First-principles data

Q: What does PET-MAD-S 1.6 (machine-learned potential) give for Cu4SnGeTe6 (Cm)?
A: The vt (polycrystal) is 1.859 km s⁻¹ and the Debye temperature (elastic) is 204.7 K.

Task: estimate the Stillinger-Weber (force field) result for monoclinic ordered Cd0.2Hg0.8Se0.1S0.3Te0.6 (Pm).
Answer: vt (polycrystal) 1.523 km s⁻¹ and Debye temperature (elastic) 163.2 K

Task: estimate the r2SCAN result for orthorhombic Ba2SrCaP2O (Immm).
Answer: vt (polycrystal) 2.821 km s⁻¹ and Debye temperature (elastic) 309.4 K

Task: estimate the PET-OMAD-S (machine-learned potential) result for orthorhombic Ag6Au2Al (Immm).
Answer: vt (polycrystal) 1.764 km s⁻¹ and Debye temperature (elastic) 232.4 K

Q: What does PBEsol give for monoclinic Zn6Sb3AsO12 (Pc)?
A: The vt (polycrystal) is 1.757 km s⁻¹ and the Debye temperature (elastic) is 229.7 K.

Task: estimate the MACE-MPA-0 (machine-learned potential) result for monoclinic Si5C3Sn2 (Cm).
Answer: vt (polycrystal) 3.267 km s⁻¹ and Debye temperature (elastic) 429.3 K

Q: What does PET-MAD-S 1.6 (machine-learned potential) give for In12C2P3N (P1)?
A: The vt (polycrystal) is 1.742 km s⁻¹ and the Debye temperature (elastic) is 211.9 K.

Task: estimate the PET-OMat-S (machine-learned potential) result for K2Na2Zn3CdBi2Sb2 (Cm).
Answer: vt (polycrystal) 1.668 km s⁻¹ and Debye temperature (elastic) 175.7 K

Q: What does PET-OMat-S (machine-learned potential) give for orthorhombic PtZn7Ag (Fmm2)?
A: The vt (polycrystal) is 1.475 km s⁻¹ and the Debye temperature (elastic) is 201.0 K.

Q: What does PBEsol give for monoclinic MgTl2Cl4 (C2/m)?
A: The vt (polycrystal) is 1.417 km s⁻¹ and the Debye temperature (elastic) is 158.5 K.

Task: estimate the PET-OMAD-S (machine-learned potential) result for tetragonal ordered Sr2InAu3Sn0.5Ge3.5 (I-42m).
Answer: vt (polycrystal) 1.645 km s⁻¹ and Debye temperature (elastic) 196.4 K

Task: estimate the PBEsol result for SrCo2Sb2 (I4/mmm).
Answer: vt (polycrystal) 2.322 km s⁻¹ and Debye temperature (elastic) 282.0 K

Task: estimate the r2SCAN result for orthorhombic LaYSi2 (Amm2).
Answer: vt (polycrystal) 3.294 km s⁻¹ and Debye temperature (elastic) 376.3 K

Q: What does MACE-MPA-0 (machine-learned potential) give for trigonal ordered Sr0.5Ca2.5Zn2Ga (P3m1)?
A: The vt (polycrystal) is 2.451 km s⁻¹ and the Debye temperature (elastic) is 272.6 K.

Q: What does LDA give for trigonal Cd2HgZn3Te6 (P31m)?
A: The vt (polycrystal) is 1.623 km s⁻¹ and the Debye temperature (elastic) is 173.8 K.

Q: What does MACE-MPA-0+D3(BJ) (machine-learned potential) give for monoclinic ordered Hf0.25Zr0.25Ti1.5Pd2InSb (C2)?
A: The vt (polycrystal) is 2.132 km s⁻¹ and the Debye temperature (elastic) is 265.1 K.

Q: What does PET-MAD-S 1.6 (machine-learned potential) give for NaLiRaSnSe4 (I-4)?
A: The vt (polycrystal) is 1.700 km s⁻¹ and the Debye temperature (elastic) is 182.0 K.

Q: What does MACE-MPA-0 (machine-learned potential) give for tetragonal LaSc3Co4Ge2Si2 (I4mm) (remark: doubtful: it relaxed to a cell whose proportions differ from the given one's by over 8%)?
A: The vt (polycrystal) is 2.750 km s⁻¹ and the Debye temperature (elastic) is 354.0 K.

Q: What does MACE-MPA-0 (machine-learned potential) give for monoclinic Fe2Co2Ni3Au5 (Cm)?
A: The vt (polycrystal) is 2.005 km s⁻¹ and the Debye temperature (elastic) is 276.6 K.

Q: What does PBEsol give for orthorhombic K4Ag2SbBi (Amm2)?
A: The vt (polycrystal) is 1.474 km s⁻¹ and the Debye temperature (elastic) is 151.1 K.

Task: estimate the PET-OMAD-S (machine-learned potential) result for monoclinic Pt8Ag3PdGe4 (Cm).
Answer: vt (polycrystal) 1.440 km s⁻¹ and Debye temperature (elastic) 195.3 K

Task: estimate the PBEsol result for monoclinic CaZnP (C2/m).
Answer: vt (polycrystal) 2.934 km s⁻¹ and Debye temperature (elastic) 355.6 K

Task: estimate the PET-OMAD-S (machine-learned potential) result for orthorhombic Zr2VMo2Ir (Cmcm).
Answer: vt (polycrystal) 2.394 km s⁻¹ and Debye temperature (elastic) 313.0 K

Q: What does PBEsol give for triclinic ordered RbGaSe1.5S0.5 (P1)?
A: The vt (polycrystal) is 1.357 km s⁻¹ and the Debye temperature (elastic) is 144.4 K.

Q: What does PET-MAD-S 1.6 (machine-learned potential) give for Lu4AlGa3C4 (Cm)?
A: The vt (polycrystal) is 3.191 km s⁻¹ and the Debye temperature (elastic) is 424.6 K.

Q: What does SevenNet-0 (machine-learned potential) give for hexagonal MnFeCo6Ni6 (P-6)?
A: The vt (polycrystal) is 2.778 km s⁻¹ and the Debye temperature (elastic) is 416.5 K.

Task: estimate the PET-OMat-S (machine-learned potential) result for monoclinic NbMoHfTiO8 (P2).
Answer: vt (polycrystal) 2.689 km s⁻¹ and Debye temperature (elastic) 380.3 K

Q: What does EAM (force field) give for monoclinic Ni4Au2Cu2Ag (Cm)?
A: The vt (polycrystal) is 1.551 km s⁻¹ and the Debye temperature (elastic) is 219.9 K.

Task: estimate the r2SCAN result for tetragonal VMoNi8 (P4/m).
Answer: vt (polycrystal) 3.219 km s⁻¹ and Debye temperature (elastic) 482.0 K

Q: What does PET-OMAD-S (machine-learned potential) give for In2AlPSb2 (Pm)?
A: The vt (polycrystal) is 2.090 km s⁻¹ and the Debye temperature (elastic) is 225.9 K.

Q: What does PET-MAD-S 1.6 (machine-learned potential) give for tetragonal Ga8P2As4BiSb (I-42m)?
A: The vt (polycrystal) is 2.714 km s⁻¹ and the Debye temperature (elastic) is 310.9 K.

Task: estimate the rigid-ion Morse (force field) result for Co2TiSnO6 (R3).
Answer: vt (polycrystal) 3.402 km s⁻¹ and Debye temperature (elastic) 508.4 K